We ran r2SCAN+D3(BJ) on Ta2CSeS in P2/m and found that its avg. distance from S to its 3 NNs is 2.481 Å and its avg. distance from Se to its 3 NNs is 2.605 Å.

When ScBi2Se3SCl in Cm is calculated with GGA-PBEsol, the avg. distance from S to its 3 NNs is 2.631 Å and the avg. distance from Se to its 3 NNs is 2.745 Å.

When MgGaAlSe2TeS in P1 is calculated with HSE, the avg. distance from S to its 3 NNs is 2.347 Å.

When ZrTiTeSe2S in P2/m is calculated with r2SCAN+D3(BJ), the avg. distance from S to its 3 NNs is 2.472 Å and the avg. distance from Te to its 3 NNs is 2.873 Å.

When PtTeSeS3 in P-1 is calculated with r2SCAN+rVV10, the avg. distance from S to its 3 NNs is 2.553 Å.

We ran r2SCAN+D3(BJ) on NbSn2Te3SSe2 in Cm and found that its avg. distance from S to its 3 NNs is 2.576 Å and its avg. distance from Te to its 3 NNs is 2.911 Å.